Calculated properties

At the r²SCAN+rVV10 level, ordered Sn₀.₅Ge₀.₅Br₄ in F4̄3m shows a net magnetic moment of 0.0 μB per atom.